First-principles data

[DFT (PBEsol)] Tl6SePo2 in No. 12, (001) surface, 8.2 Å film: mean distance to the closest neighbouring atom = 3.086 Å, geometric slab thickness excluding atomic radii = 5.765 Å, minimum distance between any two atoms = 3.005 Å
[r2SCAN meta-GGA] YbCu2Si2 in No. 139, (100) surface, 7.8 Å film: mean distance to the closest neighbouring atom = 2.459 Å, geometric slab thickness excluding atomic radii = 6.227 Å, minimum distance between any two atoms = 2.316 Å
[HSE06 hybrid DFT] Ba2TaN3 in No. 15, (001) surface, 6.6 Å film: mean distance to the closest neighbouring atom = 2.152 Å, geometric slab thickness excluding atomic radii = 4.940 Å, minimum distance between any two atoms = 1.870 Å
[HSE06 hybrid DFT] CaMoO4 in I41/amd, (110) surface, 10.4 Å film: mean distance to the closest neighbouring atom = 1.849 Å, geometric slab thickness excluding atomic radii = 9.813 Å, minimum distance between any two atoms = 1.747 Å
[r2SCAN+rVV10] Cr2Se2ClI in No. 25, two-dimensional crystal, 2 layers: mean distance to the closest neighbouring atom = 2.506 Å, thickness between the outermost atoms = 13.71 Å, avg. interlayer spacing = 8.010 Å
[r2SCAN meta-GGA] WCr in No. 74, (001) surface, 17.0 Å film: mean distance to the closest neighbouring atom = 2.567 Å, geometric slab thickness excluding atomic radii = 14.87 Å, minimum distance between any two atoms = 2.490 Å
[r2SCAN meta-GGA] Mg5Zn in No. 123, (110) surface, 8.9 Å film: mean distance to the closest neighbouring atom = 2.947 Å, geometric slab thickness excluding atomic radii = 7.021 Å, minimum distance between any two atoms = 2.764 Å
[r2SCAN meta-GGA] Sr4Mg5La in No. 123, (110) surface, 5.7 Å film: mean distance to the closest neighbouring atom = 3.371 Å, geometric slab thickness excluding atomic radii = 3.387 Å, minimum distance between any two atoms = 3.226 Å
[r2SCAN meta-GGA] BaIrCu in No. 12, (100) surface, 15.9 Å film: mean distance to the closest neighbouring atom = 2.688 Å, geometric slab thickness excluding atomic radii = 14.24 Å, minimum distance between any two atoms = 2.432 Å
[r2SCAN meta-GGA] W8Mo in No. 139, (110) surface, 20.0 Å film: mean distance to the closest neighbouring atom = 2.712 Å, geometric slab thickness excluding atomic radii = 17.76 Å, minimum distance between any two atoms = 2.669 Å
[r2SCAN meta-GGA] La2Pd6Sn in No. 164, (10-11) surface, 3.9 Å film: mean distance to the closest neighbouring atom = 2.687 Å, geometric slab thickness excluding atomic radii = 3.064 Å, minimum distance between any two atoms = 2.627 Å
[r2SCAN meta-GGA] TiPd2Zn3 in No. 99, (110) surface, 6.7 Å film: mean distance to the closest neighbouring atom = 2.585 Å, geometric slab thickness excluding atomic radii = 4.792 Å, minimum distance between any two atoms = 2.522 Å
[DFT (PBEsol)] GdHg in No. 221, (110) surface, 15.7 Å film: mean distance to the closest neighbouring atom = 3.162 Å, geometric slab thickness excluding atomic radii = 13.07 Å, minimum distance between any two atoms = 3.142 Å
[DFT (PBEsol)] PdAg4Sn, (100)-cut slab, about 9 Å thick (on the ordered crystal's own axes), with Ni for the outermost Ag: mean distance to the closest neighbouring atom = 2.575 Å, thickness between the outermost atoms = 5.579 Å, distance from a substituent to the closest unsubstituted atom of the slab = 2.560 Å
[DFT (PBEsol)] NbGaF6 in No. 225, (001) surface, 13.4 Å film: mean distance to the closest neighbouring atom = 1.971 Å, geometric slab thickness excluding atomic radii = 12.53 Å, minimum distance between any two atoms = 1.865 Å
[r2SCAN+rVV10] Sn2HfSiO6 in No. 146, two-dimensional crystal, 3 layers: mean distance to the closest neighbouring atom = 1.897 Å, thickness between the outermost atoms = 17.97 Å, avg. interlayer spacing = 6.819 Å
[DFT (PBEsol)] Sr2RhCuO6, (100)-cut slab, about 10 Å thick, with N for the outermost O: mean distance to the closest neighbouring atom = 1.980 Å, thickness between the outermost atoms = 11.14 Å, distance from a substituent to the closest unsubstituted atom of the slab = 1.638 Å
[r2SCAN meta-GGA] Sc6PAs5 in No. 12, (010) surface, 17.1 Å film: mean distance to the closest neighbouring atom = 2.676 Å, geometric slab thickness excluding atomic radii = 15.71 Å, minimum distance between any two atoms = 2.551 Å
[r2SCAN meta-GGA] SrMgPtGa2 in Imm2, (100) surface, 8.7 Å film: mean distance to the closest neighbouring atom = 2.668 Å, geometric slab thickness excluding atomic radii = 6.837 Å, minimum distance between any two atoms = 2.442 Å
[HSE06 hybrid DFT] CuMnBiSe3 in No. 11, (100) surface, 15.1 Å film (remark: not the ground state): mean distance to the closest neighbouring atom = 2.578 Å, geometric slab thickness excluding atomic radii = 14.91 Å, minimum distance between any two atoms = 2.435 Å
[DFT (PBEsol)] Ir6Al2B, (111)-cut slab, about 9 Å thick (on the ordered crystal's own axes), with In for the outermost Al: mean distance to the closest neighbouring atom = 2.193 Å, thickness between the outermost atoms = 7.658 Å, distance from a substituent to the closest unsubstituted atom of the slab = 2.818 Å
[r2SCAN meta-GGA] Sc3FeGa3Sn2 in P-62m, (10-10) surface, 6.0 Å film: mean distance to the closest neighbouring atom = 2.600 Å, geometric slab thickness excluding atomic radii = 4.588 Å, minimum distance between any two atoms = 2.421 Å
[DFT (PBEsol)] Sr2NiCu, (10-10)-cut slab, about 7 Å thick (on the ordered crystal's own axes), with Ag for the outermost Cu: mean distance to the closest neighbouring atom = 2.680 Å, thickness between the outermost atoms = 6.522 Å, distance from a substituent to the closest unsubstituted atom of the slab = 2.547 Å
[HSE06 hybrid DFT] Zn6S5Te in No. 5, (100) surface, 17.4 Å film: mean distance to the closest neighbouring atom = 2.348 Å, geometric slab thickness excluding atomic radii = 15.94 Å, minimum distance between any two atoms = 2.275 Å
[r2SCAN meta-GGA] HfTiN2 in C2/m, (100) surface, 13.9 Å film: mean distance to the closest neighbouring atom = 2.093 Å, geometric slab thickness excluding atomic radii = 12.37 Å, minimum distance between any two atoms = 1.973 Å
[DFT (PBEsol)] Sr2RhGa6 in P-3m1, (10-10) surface, 5.2 Å film: mean distance to the closest neighbouring atom = 2.664 Å, geometric slab thickness excluding atomic radii = 3.536 Å, minimum distance between any two atoms = 2.478 Å
[r2SCAN meta-GGA] dititanium carbide in No. 164, (11-20) surface, 9.1 Å film: mean distance to the closest neighbouring atom = 2.053 Å, geometric slab thickness excluding atomic radii = 7.476 Å, minimum distance between any two atoms = 1.972 Å
[DFT (PBEsol)] Ag3ZnAl6 in No. 164, (10-10) surface, 7.6 Å film: mean distance to the closest neighbouring atom = 2.624 Å, geometric slab thickness excluding atomic radii = 6.624 Å, minimum distance between any two atoms = 2.595 Å
[HSE06 hybrid DFT] KNaGe2As2 in P3m1, (11-20) surface, 7.6 Å film: mean distance to the closest neighbouring atom = 2.634 Å, geometric slab thickness excluding atomic radii = 7.111 Å, minimum distance between any two atoms = 2.372 Å
[r2SCAN meta-GGA] Ta2VFe in No. 225, (110) surface, 6.5 Å film: mean distance to the closest neighbouring atom = 2.598 Å, geometric slab thickness excluding atomic radii = 4.437 Å, minimum distance between any two atoms = 2.502 Å
[HSE06 hybrid DFT] Rb2MgCl2I2 in I4/mmm, (100) surface, 5.1 Å film: mean distance to the closest neighbouring atom = 2.800 Å, geometric slab thickness excluding atomic radii = 3.136 Å, minimum distance between any two atoms = 2.391 Å
[DFT (PBEsol)] EuFCl in No. 129, (100) surface, 6.0 Å film: mean distance to the closest neighbouring atom = 2.548 Å, geometric slab thickness excluding atomic radii = 5.092 Å, minimum distance between any two atoms = 2.298 Å